First-principles data

- Ag₂CrO₂ (P3̄m1), (101̄0) slab, 5.0 Å slab: HSE12s (remark: doubtful: this k-mesh is coarse for a metal) work function 5.06 eV
- MgNiY₂ (P4/mmm): HSE elastic constant C33 54.00 GPa, elastic constant C44 31.84 GPa, Poisson's ratio (Hill average) 0.292
- F₆MnTi (Fm3̄m), (001) slab, 4.0 Å slab: GGA-PBEsol ionization potential 6.40 eV
- C₂O₆RbTl (R3̄), neutral native thallium interstitial, 30-atom supercell: HSE largest shift of a host atom 0.697 Å
- NiAs-type AlAs (P6₃/mmc), copper on the aluminum site, with 16.7% copper: r²SCAN lattice constant a 3.779 Å, lattice constant c 5.757 Å, mean distance from the doped site to its 6 nearest neighbours 2.601 Å, change in volume per atom -1.487 %
- C₄Ta₃Zr (Pmmm): HISS density of states within about 0.4 eV of the Fermi level 0.269 states/eV per atom
- BaSiF6 (R-3m), (11-20) surface, 14.4 Å film: r²SCAN+SOC electron affinity 1.00 eV
- AsGaInP (Pmm2), (010) slab, 14.2 Å slab: HISS computed band gap 1.37 eV
- BLaS₃ (C2/m), zinc on the boron site, substitution level 1/8: HSE substitution energy 1.37 eV
- Ga₃NiSc₃Si₂ (P31m), neutral scandium vacancy defect, 27-atom supercell: r²SCAN density of states within about 0.4 eV of the Fermi level 0.375 states/eV per atom
- AlGa₂N₄Y (Pmm2), neutral antisite aluminum on the yttrium sublattice, 32-atom cell, chemical potentials of the pure elements: HSE defect formation energy -0.03 eV
- HfRb₄Te₄ (I4̄2m): r²SCAN+SOC computed smallest direct gap 2.587 eV
- Sc2SbSe (Pnma), (100) surface, 13.5 Å film: GGA-PBEsol work function 4.15 eV
- BaIn₃Sr₂, (101)-cut slab, ~8 Å thick ({310} of the parent cubic lattice), outermost In replaced by Ga: HSE12s work function 2.88 eV
- Pd5AgP (P4/mmm), Cd substituting for Ag, 1 in 4: r²SCAN density of states within about 0.4 eV of the Fermi level 0.456 states/eV per atom
- Ba₂GaSe (Cmcm), (001) slab, 9.1 Å slab: vdW-DF-cx (remark: doubtful: it includes the strain energy of another functional's geometry) surface energy 0.77 J/m²